Ag substituting for Ir at the Σ5 (310)[001] symmetric tilt grain boundary in CsCl-type IrAl, one solute atom per 0.85 nm² / DFT-PBEsol (remark: not checked against measurements) / segregation energy at the most stable site, relative to a substitutional site in bulk IrAl (negative = favorable segregation) -0.83 eV
zinc monoselenide, F_Se, charge state +1, off-center F, free-carrier scattering neglected / HSE06 (partly with r2SCAN force constants) + T-matrix and Boltzmann transport (remark: the same calculation in r2SCAN missed its lab check on dopants that give free carriers; the defect's scattering is probably a little low) / threshold defect concentration (10% decrease in lattice thermal conductivity κ_lat, 300 K) 7.1e+18 cm^-3 / threshold defect concentration (50% decrease in lattice thermal conductivity κ_lat, 300 K) 1e+20 cm^-3